Calculated properties

a free-standing (100) film of 6 cation layers cut from rutile (P42/mnm) SnO2, at -2% biaxial strain, bare / r2SCAN+rVV10 (remark: not checked against measurements) / mean cation–O bond length for 2-coordinate O at the surface: 1.99 angstrom / mean Bader charge of 2-coordinate oxygen at the surface: -1.16 e / mean cation–O bond length for 3-coordinate O at the surface: 2.09 angstrom / mean Bader charge of 3-coordinate oxygen at the surface: -1.28 e
a-In–Ga–Zn–O with cation ratio In:Ga:Zn = 4:2:3, O atom (bonded to 1 In, 1 Ga and 2 Zn; 3.20 Å from the defect) at an O vacancy (charge 0; the missing O was bonded to 1 In, 1 Ga and 1 Zn; nearest metals Ga at 1.5 Å, In at 1.7 Å, Zn at 2.3 Å, In at 3.2 Å and Zn at 3.4 Å) / r2SCAN (remark: such values missed their lab check; a learned potential made the glass) / nuclear quadrupole coupling constant C_Q of ¹⁷O: 2.25 MHz / EFG tensor asymmetry: 0.52
hydroxylated monoclinic ZrO₂(1̄11) surface (4.5 bridging OH/nm²), Mo atom (bonded to 6 C) of intact adsorbed Mo(CO)6, coverage 0.75 per nm² / PBEsol ΔSCF on r2SCAN+rVV10 geometries (remark: not checked against measurements; less sure for a transition metal in a compound) / core-level Mo 3d5/2 binding-energy shift (relative to Mo bonded to 6 C in gaseous hexacarbonylmolybdenum): -0.67 eV
P42/nmc tetragonal ZrO₂:(Al,F), Al on 3.12% of cation sites, F on 1.56% of anion sites, stress-free, one quasi-random Zr31AlO63F cell / PBEsol (remark: the same calculation in r2SCAN+rVV10 missed its lab check) / energy difference from the polar Pca2_1 phase, E − E(Pca2_1): 17.0 meV per formula unit
a-In–Ga–Zn–O with cation ratio In:Ga:Zn = 1:3:6, Ga atom (with a share of the trapped electrons; neighbours O at 1.82, 1.87 and 1.93 Å; nearest metal Ga at 2.34 Å; 4.9 Å from the defect) at interstitial H (charge -1; as a hydroxyl; nearest metals Ga at 2.4 Å, Zn at 2.5 Å, Zn at 2.6 Å, Zn at 2.7 Å and Ga at 2.9 Å) / HSE06 ΔSCF on r2SCAN geometries (remark: not checked against measurements; a learned potential made the glass; metals trap two of the electrons, and in HSE06 such forms are almost never as stable as charge +1; includes a lasting rearrangement of the glass; without the cell's charged background, about 0.2 eV higher per unit of positive charge) / Ga 2p binding energy relative to the average for gallium in the defect-free film: -0.54 eV
isolated Hf atom on unsupported graphene with a divacancy whose rim has 4 C sites occupied by O, where it lands / r2SCAN+rVV10 (remark: this method missed its lab check) / distance from the sheet's mid-plane: 0.39 angstrom
a-InGaZnO₄ model prepared by cooling at 3 K/ps, In atom (neighbours O at 2.11, 2.14, 2.14, 2.20 and 2.22 Å; nearest metal Zn at 2.99 Å; 5.42 Å from the defect) at an O vacancy (charge +1; the missing O was bonded to 1 In, 1 Ga and 2 Zn; nearest metals Zn at 1.9 Å, Ga at 2.0 Å, In at 2.5 Å, Zn at 2.9 Å and Ga at 3.7 Å) / HSE06 on r2SCAN geometries (remark: not checked against measurements; a learned potential made the glass; this method's Ga and In couplings were 30 to 70% too small in two measured radicals; the isotropic part lacks core polarization; this form is never the stable one in HSE06) / ¹¹⁵In Fermi contact hyperfine coupling: 90.0 MHz / principal value of A(¹¹⁵In) with the smallest magnitude: 88.0 MHz / second-strongest principal hyperfine coupling to the indium-115 nucleus: 88.0 MHz / principal value of A(¹¹⁵In) with the largest magnitude: 94.0 MHz
SiI₂CH₂CHCH₂(ads) → CH₂CHCH₂(ads) + SiI₂(ads) on NiSi₂(111) with Si termination / RPBE//rev-vdW-DF2 (remark: a reactant or product has no intact minimum; further bonds break past the saddle) / activation barrier relative to the adsorbed reactant: 1.03 eV
Co(CH2CHCH2)(CO)2 adsorbed on Co(0001) / rev-vdW-DF2 / shortest Co-Co bond length at the adsorbate/surface interface: 2.34 angstrom / d_min(C–Co), adsorbate C to surface Co: 1.81 angstrom / d_max(Co-C) within the adsorbate: 2.36 angstrom / d_max(C-C) within the adsorbate: 1.50 angstrom / Co-O bond length of the adsorbed species: 2.04 angstrom / d_max(C-O) within the adsorbate: 1.24 angstrom
pair of neutral Ge and Hg atoms in vacuum, lowest electronic state found, head-on collision, by centre-of-mass energy / scalar-relativistic PBE0 (remark: not checked against measurements) / distance of closest approach at 1000 eV: 0.683 angstrom / distance of closest approach at 3000 eV: 0.503 angstrom
gas-phase ion-pair formation e⁻ + GaH3(SMe2) → GaH2(SMe2)⁺ + H⁻ + e⁻ / r2SCAN-D4//ωB97X-D3(BJ) (remark: not checked against measurements) / 0 K thermochemical limit for the reaction: 8.34 eV
O-site vacancy in amorphous quaternary In–Ga–Zn–O, In:Ga:Zn = 1:3:2 / HSE06 + transition-state theory with r2SCAN prefactors (remark: a learned potential made the glass; not checked against measurements) / sample-to-sample spread (σ) of the diffusion activation energy Ea, q = +2, over 100–400 °C: 0.22 eV